At the r2SCAN+rVV10 level, glassy Ge0.35S0.35Te0.3 (remark: a learned potential made the glass; this method failed its lab check; its conductivities tend to be low) shows a κAF(300 K) of 0.152 W/m-K and a heat diffusivity at room temperature of 0.118 mm²/s.

At the r2SCAN+rVV10 level, glassy Ta0.64Zr0.26Al0.1Ox (remark: a learned potential made the glass; this method failed its lab check; its conductivities tend to be low) shows a κAF(300 K) of 0.756 W/m-K and a heat diffusivity at room temperature of 0.326 mm²/s.

At the r2SCAN+rVV10 level, amorphous Si65H22N7C6 at 2.010 g/cm³ (remark: a learned potential made the glass; the alloy has partly unmixed; this method failed its lab check; its conductivities tend to be low) shows a κAF(300 K) of 0.528 W/m-K and a heat diffusivity at room temperature of 0.323 mm²/s.

According to r2SCAN+rVV10, glassy Ta0.35Te0.65Ox (remark: a learned potential made the glass; this method failed its lab check; its conductivities tend to be low) has a κAF(300 K) of 0.563 W/m-K and a heat diffusivity at room temperature of 0.272 mm²/s.

At the r2SCAN+rVV10 level, glassy Se0.58As0.17Te0.13S0.12 (remark: a learned potential made the glass; this method failed its lab check; its conductivities tend to be low) shows a κAF(300 K) of 0.133 W/m-K and a heat diffusivity at room temperature of 0.102 mm²/s.

According to r2SCAN+rVV10, glassy In0.43Ga0.37Al0.13Zn0.07Ox (remark: a learned potential made the glass; this method failed its lab check; its conductivities tend to be low) has a κAF(300 K) of 0.780 W/m-K and a heat diffusivity at room temperature of 0.308 mm²/s.

At the r2SCAN+rVV10 level, glassy Al0.68P0.14Si0.11B0.07Ox (remark: a learned potential made the glass; this method failed its lab check; its conductivities tend to be low) shows a κAF(300 K) of 1.07 W/m-K and a heat diffusivity at room temperature of 0.500 mm²/s.

According to r2SCAN+rVV10, glassy Al0.77Ge0.13B0.1Ox (remark: a learned potential made the glass; this method failed its lab check; its conductivities tend to be low) has a κAF(300 K) of 1.28 W/m-K and a heat diffusivity at room temperature of 0.522 mm²/s.

At the r2SCAN+rVV10 level, glassy SiO2-PbO (molar ratio 66.7:33.3) (remark: a learned potential made the glass; this method failed its lab check; its conductivities tend to be low) shows a κAF(300 K) of 0.519 W/m-K and a heat diffusivity at room temperature of 0.299 mm²/s.

At the r2SCAN+rVV10 level, glassy Si0.35Sr0.24Ti0.22Al0.19Ox (remark: a learned potential made the glass; this method failed its lab check; its conductivities tend to be low) shows a κAF(300 K) of 0.763 W/m-K and a heat diffusivity at room temperature of 0.376 mm²/s.

At the r2SCAN+rVV10 level, glassy Te0.43Ge0.3Se0.27 (remark: a learned potential made the glass; this method failed its lab check; its conductivities tend to be low) shows a κAF(300 K) of 0.130 W/m-K and a heat diffusivity at room temperature of 0.107 mm²/s.

At the r2SCAN+rVV10 level, glassy Si0.63B0.22Zn0.15Ox (remark: a learned potential made the glass; this method failed its lab check; its conductivities tend to be low) shows a κAF(300 K) of 0.749 W/m-K and a heat diffusivity at room temperature of 0.423 mm²/s.

At the r2SCAN+rVV10 level, glassy Si0.89Al0.11Ox (remark: a learned potential made the glass; this method failed its lab check; its conductivities tend to be low) shows a κAF(300 K) of 0.946 W/m-K and a heat diffusivity at room temperature of 0.563 mm²/s.

At the r2SCAN+rVV10 level, glassy Te0.79Se0.21 (remark: a learned potential made the glass; this method failed its lab check; its conductivities tend to be low) shows a κAF(300 K) of 0.149 W/m-K and a heat diffusivity at room temperature of 0.128 mm²/s.

According to r2SCAN+rVV10, glassy Ge0.34Se0.31As0.26Te0.09 (remark: a learned potential made the glass; this method failed its lab check; its conductivities tend to be low) has a κAF(300 K) of 0.173 W/m-K and a heat diffusivity at room temperature of 0.121 mm²/s.

According to r2SCAN+rVV10, glassy Sn0.57Si0.29W0.14Ox (remark: a learned potential made the glass; this method failed its lab check; its conductivities tend to be low) has a κAF(300 K) of 0.562 W/m-K and a heat diffusivity at room temperature of 0.272 mm²/s.